Simulation summary

Task: estimate the r²SCAN+rVV10 result for the (100) surface of corderoite (Hg3S2Cl2) (top layer 2 Cl, then 2 Hg and, on the other side, top layer Hg, then 2 S).
Answer: average surface formation energy 0.40 J/m², height of occupied surface states above the valence-band maximum (VBM) 0.82 eV and mean direction-averaged surface stress (tensile positive) 0.0 N/m

Q: What does r2SCAN give for the (001) surface of YGe2 (space group Cmmm) (top layer Y2Ge5, then Y2Ge3 and, on the other side, top layer Y2Ge3, then Y2Ge5)?
A: The average surface formation energy is 1.00 J/m² and the mean direction-averaged surface stress (tensile positive) is 1.4 N/m.

Q: What does r2SCAN give for the (110) surface of BaMg4Sn2 (space group P4_2/mnm) (top layer a half layer of Mg, then Mg2Sn and, on the other side, top layer a half layer of Mg, then Ba2Sn2)?
A: The average surface formation energy is 0.70 J/m² and the mean direction-averaged surface stress (tensile positive) is 0.3 N/m.

Task: estimate the r2SCAN result for the (10-11) surface of hexagonal BaVS3 (space group P6_3/mmc) (top layer a half layer of S, then V and, on the other side, top layer a half layer of S, then BaS).
Answer: average surface formation energy 0.25 J/m² and mean direction-averaged surface stress (tensile positive) 0.3 N/m